First-principles data

At the r2SCANh level, SrCaSc$_{2}$P$_{2}$O$_{2}$ (#6) (remark: doubtful: the cell and its end members may not have kept one structure) shows an enthalpy of mixing ΔH$_{mix}$ from the Pmc21 end members SrScPO and CaScPO of 23.86 meV atom⁻¹.